Computed values

According to RS-DDH, S(Sb) (8-fold site) in RbSb in P21/c (substitution level 1/16) has a calculated widest gap near the Fermi level of 0.968 eV, a calculated gap between filled and empty levels of 0.968 eV, a net spin moment of the cell of 1 μB and a largest spin moment on one atom of 0.239 μB. Measurements on undoped RbSb (P212121) find a band gap of 0.88 eV.